* cubic VRuSi (F-43m): DFT (PBEsol) DOS within ~0.2 eV of E$_F$ 1.482 states/eV per atom, average Fermi velocity 2.315 10⁵ m/s, isotropic shear modulus μ (Hill approximation) 39.28 GPa, VRH Young's modulus 110.6 GPa, c$_{11}$ 238.6 GPa, c$_{12}$ 179.3 GPa